Q: What does DFT (PBE) give for monoclinic AlB₃Mo (Cm) (remark: doubtful: it includes the strain energy of another functional's geometry)?
A: The energy of formation is -0.1 eV/atom.

Task: estimate the DFT-LDA result for a nanosheet of plumbous oxide (remark: doubtful).
Answer: ionization energy 4.7 eV